{"formula": "HCOOH adsorbed on Mo(110) precovered with 10.7 O per nm²", "case": "1.12 nm² cell", "xc": "rev-vdW-DF2", "remark": "the layer rearranges into a lower form than its reference", "shortest O–Mo bond length between adsorbate and surface [Å]": 2.20, "d_max(O-C) within the adsorbate [Å]": 1.28, "d(C–H) in the adsorbate [Å]": 1.10, "d(O–H) in the adsorbate [Å]": 1.06}